{"formula": "BN", "sg": "F-43m", "case": "interstitial H, neutral, 1 unpaired electron", "xc": "r2SCAN + T-matrix and Boltzmann transport", "remark": "this method missed its lab check; leaves out scattering by the defect's spin or reorientation", "κ_L at 300 K with 1 × 10¹⁷ defects/cm³ [W/mK]": 814, "κ_ph (T = 300 K, n_def = 1 × 10¹⁸ cm⁻³) [W/mK]": 808, "lattice thermal conductivity at 300 K for a defect concentration of 1 × 10¹⁹ cm⁻³ [W/mK]": 755, "lattice heat conductivity for 1 × 10²⁰ defects per cubic centimetre at 300 K [W/mK]": 534, "phonon thermal conductivity at 300 K and a defect density of 1 × 10²¹ cm⁻³ [W/mK]": 260}
{"formula": "baddeleyite-type hafnium oxide", "case": "C_{Hf} center, charge state -4, off-site C (interstitial–vacancy-like), free-carrier scattering neglected, directionally averaged", "xc": "HSE06 (partly with r2SCAN force constants) + T-matrix and Boltzmann transport", "remark": "the same calculation in r2SCAN missed its lab check on dopants that give free carriers; the defect's scattering is probably a little low; the host's anharmonic force constants fit less well than usual", "κ_L at 300 K with 1 × 10¹⁷ defects/cm³ [W/mK]": 13.0, "κ_ph (T = 300 K, n_def = 1 × 10¹⁸ cm⁻³) [W/mK]": 13.0, "lattice thermal conductivity at 300 K for a defect concentration of 1 × 10¹⁹ cm⁻³ [W/mK]": 12.2, "lattice heat conductivity for 1 × 10²⁰ defects per cubic centimetre at 300 K [W/mK]": 8.54, "phonon thermal conductivity at 300 K and a defect density of 1 × 10²¹ cm⁻³ [W/mK]": 3.72}
{"formula": "2H-aluminum nitride", "case": "Cl_{N} center, q = +2, w/o free-carrier scattering, directional avg.", "xc": "r2SCAN + T-matrix and Boltzmann transport", "remark": "this method missed its lab check on dopants that give free carriers; the defect's scattering is probably a little low", "κ_L at 300 K with 1 × 10¹⁷ defects/cm³ [W/mK]": 344, "κ_ph (T = 300 K, n_def = 1 × 10¹⁸ cm⁻³) [W/mK]": 337, "lattice thermal conductivity at 300 K for a defect concentration of 1 × 10¹⁹ cm⁻³ [W/mK]": 291, "lattice heat conductivity for 1 × 10²⁰ defects per cubic centimetre at 300 K [W/mK]": 170, "phonon thermal conductivity at 300 K and a defect density of 1 × 10²¹ cm⁻³ [W/mK]": 72.3}
{"formula": "4H-SiC", "sg": "P63mc", "case": "interstitial F, 4H polytype, charge -1, no free-carrier scattering, averaged over directions", "xc": "PBEsol (partly with r2SCAN force constants) + T-matrix and Boltzmann transport", "remark": "the same calculation in r2SCAN missed its lab check on dopants that give free carriers; the defect's scattering is probably a little low; from a small supercell, whose images affect the defect strongly", "κ_L at 300 K with 1 × 10¹⁷ defects/cm³ [W/mK]": 425, "κ_ph (T = 300 K, n_def = 1 × 10¹⁸ cm⁻³) [W/mK]": 423, "lattice thermal conductivity at 300 K for a defect concentration of 1 × 10¹⁹ cm⁻³ [W/mK]": 401, "lattice heat conductivity for 1 × 10²⁰ defects per cubic centimetre at 300 K [W/mK]": 291, "phonon thermal conductivity at 300 K and a defect density of 1 × 10²¹ cm⁻³ [W/mK]": 130}
{"formula": "tetragonal germanium dioxide", "case": "Cl_{O} center, charge state +1, free-carrier scattering neglected, defect concentration 1 × 10²⁰ cm⁻³, directionally averaged", "xc": "HSE06 (partly with r2SCAN force constants) + T-matrix and Boltzmann transport", "remark": "the same calculation in r2SCAN missed its lab check on dopants that give free carriers; the defect's scattering is probably a little low; rough, as an atom is too loosely held to be harmonic", "lattice thermal conductivity at 300 K with defect scattering from force-constant changes only [W/mK]": 41.7}
{"formula": "monoclinic zirconia", "case": "Zn_{Zr} center, charge state -2, free-carrier scattering neglected, defect concentration 1 × 10²⁰ cm⁻³, directionally averaged", "xc": "HSE06 (partly with r2SCAN force constants) + T-matrix and Boltzmann transport", "remark": "the same calculation in r2SCAN missed its lab check on dopants that give free carriers; the defect's scattering is probably a little low; the host's anharmonic force constants fit less well than usual", "300 K lattice thermal conductivity with phonon MFPs boundary-limited to 20 nm [W/mK]": 4.37, "300 K lattice thermal conductivity with phonon MFPs boundary-limited to 100 nm [W/mK]": 6.07, "300 K lattice thermal conductivity with phonon MFPs boundary-limited to 1000 nm [W/mK]": 7.97}
{"formula": "tetragonal rutile tin dioxide", "case": "As_{Sn} center, charge state +1, free-carrier scattering neglected, defect concentration 1 × 10²⁰ cm⁻³, directionally averaged", "xc": "r2SCAN + T-matrix and Boltzmann transport", "remark": "this method missed its lab check on dopants that give free carriers", "lattice thermal conductivity at 300 K with defect scattering from the mass difference only [W/mK]": 44.5}
{"formula": "α-alumina", "case": "Mo_{Al} center, charge state +3, free-carrier scattering neglected, defect concentration 1 × 10²⁰ cm⁻³, directionally averaged", "xc": "HSE06 (partly with r2SCAN force constants) + T-matrix and Boltzmann transport", "remark": "the same calculation in r2SCAN missed its lab check on dopants that give free carriers; the defect's scattering is probably a little low; may not be converged in the phonon mesh", "lattice thermal conductivity at 300 K with defect scattering from force-constant changes only [W/mK]": 28.8}
{"formula": "zinc-blende boron arsenide", "case": "Ge_{As} center, q = -1, defect density 1×10²⁰ cm⁻³, without phonon-carrier scattering", "xc": "r2SCAN + T-matrix and Boltzmann transport", "remark": "this method missed its lab check on dopants that give free carriers; the change in the bonds probably reaches beyond the atoms calculated", "300 K lattice thermal conductivity with phonon MFPs boundary-limited to 20 nm [W/mK]": 24.3, "300 K lattice thermal conductivity with phonon MFPs boundary-limited to 100 nm [W/mK]": 104, "300 K lattice thermal conductivity with phonon MFPs boundary-limited to 1000 nm [W/mK]": 465}
{"formula": "zinc-blende aluminum phosphide", "sg": "F-43m", "case": "Mg_{Al} center, q = -1, defect density 1×10²⁰ cm⁻³, without phonon-carrier scattering", "xc": "r2SCAN + T-matrix and Boltzmann transport", "remark": "this method missed its lab check on dopants that give free carriers; the defect's scattering is probably a little low", "lattice thermal conductivity at 300 K with defect scattering from force-constant changes only [W/mK]": 74.0}
{"formula": "wurtzite gallium nitride", "case": "As_{N} center, N_defect = 1E+20 cm-3, zero defect charge", "xc": "PBEsol (partly with r2SCAN force constants) + T-matrix and Boltzmann transport", "remark": "the same calculation in r2SCAN missed its lab check", "in-plane (⊥ c) lattice thermal conductivity at 300 K [W/mK]": 117, "lattice thermal conductivity along the c axis at 300 K [W/mK]": 117}
{"formula": "bixbyite indium oxide", "sg": "Ia-3", "case": "C_{In} center, In site with C2 symmetry, charge state +1, C relaxed off-site, resembling a vacancy-interstitial pair, free-carrier scattering neglected", "xc": "HSE06 (partly with r2SCAN force constants) + T-matrix and Boltzmann transport", "remark": "the same calculation in r2SCAN missed its lab check on dopants that give free carriers; the defect's scattering is probably a little low; rough, as it's largely extrapolated to long waves; rough, as an atom is too loosely held to be harmonic", "phonon thermal conductivity at 300 K and a defect density of 1 × 10²¹ cm⁻³ [W/mK]": 4.22}
{"formula": "indium gallium zinc oxide", "sg": "R3m", "case": "Cr_{Zn} center, ordered approximant, q = +2 defect with 2 unpaired e⁻, 1E20 defects/cc, free-carrier scattering not included", "xc": "HSE06 (partly with r2SCAN force constants) + T-matrix and Boltzmann transport", "remark": "the same calculation in r2SCAN missed its lab check on dopants that give free carriers; the defect's scattering is probably a little low; leaves out scattering by the defect's spin or reorientation; the real, disordered material conducts heat much less well", "in-plane (⊥ c) lattice thermal conductivity at 300 K [W/mK]": 23.5, "lattice thermal conductivity along the c axis at 300 K [W/mK]": 16.7}
{"formula": "zinc-blende Ge₀.₅Si₀.₅", "case": "Zr_{Si} center, ordered structure, neutral charge state, off-center Zr, defect concentration 1×10²⁰ cm⁻³", "xc": "HSE06 (partly with r2SCAN force constants) + T-matrix and Boltzmann transport", "remark": "the same calculation in r2SCAN missed its lab check; from a small supercell, whose images affect the defect strongly; the real, disordered material conducts heat much less well", "300 K lattice thermal conductivity with phonon MFPs boundary-limited to 20 nm [W/mK]": 6.56, "300 K lattice thermal conductivity with phonon MFPs boundary-limited to 100 nm [W/mK]": 11.7, "300 K lattice thermal conductivity with phonon MFPs boundary-limited to 1000 nm [W/mK]": 19.3}
{"formula": "beta-gallium oxide", "sg": "C2/m", "case": "vacancy on the Ga sublattice, octahedral Ga site, -3 charge state, free-carrier scattering neglected, directionally averaged", "xc": "r2SCAN + T-matrix and Boltzmann transport", "remark": "this method missed its lab check on dopants that give free carriers; the defect's scattering is probably a little low; a lower structure may have been missed; this charge state may not be the stable one", "κ_L at 300 K with 1 × 10¹⁷ defects/cm³ [W/mK]": 18.7, "κ_ph (T = 300 K, n_def = 1 × 10¹⁸ cm⁻³) [W/mK]": 18.6, "lattice thermal conductivity at 300 K for a defect concentration of 1 × 10¹⁹ cm⁻³ [W/mK]": 17.9, "lattice heat conductivity for 1 × 10²⁰ defects per cubic centimetre at 300 K [W/mK]": 13.7, "phonon thermal conductivity at 300 K and a defect density of 1 × 10²¹ cm⁻³ [W/mK]": 6.60}
{"formula": "diamond cubic Si", "sg": "Fd-3m", "case": "interstitial V, charge +2, 3 unpaired electrons, no free-carrier scattering, 1e20 defects/cm³", "xc": "PBEsol (partly with r2SCAN force constants) + T-matrix and Boltzmann transport", "remark": "the same calculation in r2SCAN missed its lab check on dopants that give free carriers; leaves out scattering by the defect's spin or reorientation", "300 K lattice thermal conductivity with phonon MFPs boundary-limited to 20 nm [W/mK]": 11.9, "300 K lattice thermal conductivity with phonon MFPs boundary-limited to 100 nm [W/mK]": 23.5, "300 K lattice thermal conductivity with phonon MFPs boundary-limited to 1000 nm [W/mK]": 42.4}
{"formula": "zinc-blende boron phosphide", "sg": "F-43m", "case": "Asᵢ center, charge state -1, free-carrier scattering neglected", "xc": "r2SCAN + T-matrix and Boltzmann transport", "remark": "this method missed its lab check on dopants that give free carriers; rough, as it's largely extrapolated to long waves", "phonon thermal conductivity at 300 K and a defect density of 1 × 10²¹ cm⁻³ [W/mK]": 41.8}
{"formula": "zinc blende ZnSe", "sg": "F-43m", "case": "boron-for-zinc substitution, q = +1, defect density 1×10²⁰ cm⁻³, without phonon-carrier scattering", "xc": "HSE06 (partly with r2SCAN force constants) + T-matrix and Boltzmann transport", "remark": "the same calculation in r2SCAN missed its lab check on dopants that give free carriers; the defect's scattering is probably a little low", "lattice thermal conductivity at 300 K with defect scattering from force-constant changes only [W/mK]": 14.1}
{"formula": "3C-gallium phosphide", "case": "W_{Ga} center, charge state +1, 2 unpaired electrons, free-carrier scattering neglected, defect concentration 1 × 10²⁰ cm⁻³", "xc": "HSE06 (partly with r2SCAN force constants) + T-matrix and Boltzmann transport", "remark": "the same calculation in r2SCAN missed its lab check on dopants that give free carriers; leaves out scattering by the defect's spin or reorientation; from a small supercell, whose images affect the defect strongly", "lattice thermal conductivity at 300 K with defect scattering from the mass difference only [W/mK]": 39.0}
{"formula": "wurtzite beryllium oxide", "case": "Zn_{Be} center, charge state -2, free-carrier scattering neglected, defect concentration 1 × 10²⁰ cm⁻³, directionally averaged", "xc": "PBEsol (partly with r2SCAN force constants) + T-matrix and Boltzmann transport", "remark": "the same calculation in r2SCAN missed its lab check on dopants that give free carriers; the defect's scattering is probably a little low", "lattice thermal conductivity at 300 K with defect scattering from force-constant changes only [W/mK]": 126}
{"formula": "zinc-blende InAs", "sg": "F-43m", "case": "B on As's site, charge -2, no free-carrier scattering, 1e20 defects/cm³", "xc": "r2SCAN + T-matrix and Boltzmann transport", "remark": "this method missed its lab check on dopants that give free carriers; the defect's scattering is probably a little low; the host's gap nearly or wholly closes in this functional", "lattice thermal conductivity at 300 K with defect scattering from force-constant changes only [W/mK]": 18.8}
{"formula": "cubic diamond (carbon)", "case": "Sn_{C} center, zero net charge", "xc": "PBEsol (partly with r2SCAN force constants) + T-matrix and Boltzmann transport", "remark": "the same calculation in r2SCAN missed its lab check; rough, as it's largely extrapolated to long waves; from a small supercell, whose images affect the defect strongly", "phonon thermal conductivity at 300 K and a defect density of 1 × 10²¹ cm⁻³ [W/mK]": 112}
{"formula": "germanium-I", "case": "Mo_{Ge} center, charge state 0, 2 unpaired spins, defect concentration 1e20 cm⁻³", "xc": "PBEsol (partly with r2SCAN force constants) + T-matrix and Boltzmann transport", "remark": "the same calculation in r2SCAN missed its lab check; leaves out scattering by the defect's spin or reorientation; from a small supercell, whose images affect the defect strongly; the host's gap nearly or wholly closes in this functional", "lattice thermal conductivity at 300 K with defect scattering from the mass difference only [W/mK]": 48.3, "lattice thermal conductivity at 300 K with defect scattering from force-constant changes only [W/mK]": 31.7}
{"formula": "wurtzite indium nitride", "sg": "P6₃mc", "case": "P_{In} center, charge state +2, free-carrier scattering neglected, defect concentration 1 × 10²⁰ cm⁻³, directionally averaged", "xc": "r2SCAN + T-matrix and Boltzmann transport", "remark": "this method missed its lab check on dopants that give free carriers", "lattice thermal conductivity at 300 K with defect scattering from the mass difference only [W/mK]": 72.3}
{"formula": "zinc-blende gallium arsenide", "sg": "F-43m", "case": "Zr_{Ga} center, q = +1, defect density 1×10²⁰ cm⁻³, without phonon-carrier scattering", "xc": "PBEsol (partly with r2SCAN force constants) + T-matrix and Boltzmann transport", "remark": "the same calculation in r2SCAN missed its lab check on dopants that give free carriers; from a small supercell, whose images affect the defect strongly", "lattice thermal conductivity at 300 K with defect scattering from the mass difference only [W/mK]": 34.5}
{"formula": "beta-silicon nitride", "case": "Mgᵢ center, q = +2, defect density 1×10²⁰ cm⁻³, without phonon-carrier scattering", "xc": "HSE06 (partly with r2SCAN force constants) + T-matrix and Boltzmann transport", "remark": "the same calculation in r2SCAN missed its lab check on dopants that give free carriers; the defect's scattering is probably a little low; this method makes the pure crystal's conductivity far too high; rough, as an atom is too loosely held to be harmonic", "in-plane (⊥ c) lattice thermal conductivity at 300 K [W/mK]": 104, "lattice thermal conductivity along the c axis at 300 K [W/mK]": 227}
{"formula": "zinc-blende aluminum arsenide", "sg": "F-43m", "case": "La_{Al} center, zero net charge", "xc": "PBEsol (partly with r2SCAN force constants) + T-matrix and Boltzmann transport", "remark": "the same calculation in r2SCAN missed its lab check; from a small supercell, whose images affect the defect strongly", "κ_L at 300 K with 1 × 10¹⁷ defects/cm³ [W/mK]": 69.8, "κ_ph (T = 300 K, n_def = 1 × 10¹⁸ cm⁻³) [W/mK]": 66.2, "lattice thermal conductivity at 300 K for a defect concentration of 1 × 10¹⁹ cm⁻³ [W/mK]": 50.5, "lattice heat conductivity for 1 × 10²⁰ defects per cubic centimetre at 300 K [W/mK]": 21.0, "phonon thermal conductivity at 300 K and a defect density of 1 × 10²¹ cm⁻³ [W/mK]": 5.73}
{"formula": "AlSb", "sg": "F-43m", "case": "As on Al's site, neutral", "xc": "PBEsol (partly with r2SCAN force constants) + T-matrix and Boltzmann transport", "remark": "the same calculation in r2SCAN missed its lab check; from a small supercell, whose images affect the defect strongly", "κ_L at 300 K with 1 × 10¹⁷ defects/cm³ [W/mK]": 40.6, "κ_ph (T = 300 K, n_def = 1 × 10¹⁸ cm⁻³) [W/mK]": 39.2, "lattice thermal conductivity at 300 K for a defect concentration of 1 × 10¹⁹ cm⁻³ [W/mK]": 31.7, "lattice heat conductivity for 1 × 10²⁰ defects per cubic centimetre at 300 K [W/mK]": 17.1, "phonon thermal conductivity at 300 K and a defect density of 1 × 10²¹ cm⁻³ [W/mK]": 5.98}
{"formula": "ZB indium phosphide", "case": "O_{P} center, charge state +1, free-carrier scattering neglected", "xc": "PBEsol (partly with r2SCAN force constants) + T-matrix and Boltzmann transport", "remark": "the same calculation in r2SCAN missed its lab check on dopants that give free carriers; the defect's scattering is probably a little low; the change in the bonds probably reaches beyond the atoms calculated", "κ_L at 300 K with 1 × 10¹⁷ defects/cm³ [W/mK]": 51.1, "κ_ph (T = 300 K, n_def = 1 × 10¹⁸ cm⁻³) [W/mK]": 50.7, "lattice thermal conductivity at 300 K for a defect concentration of 1 × 10¹⁹ cm⁻³ [W/mK]": 47.5, "lattice heat conductivity for 1 × 10²⁰ defects per cubic centimetre at 300 K [W/mK]": 33.6, "phonon thermal conductivity at 300 K and a defect density of 1 × 10²¹ cm⁻³ [W/mK]": 17.1}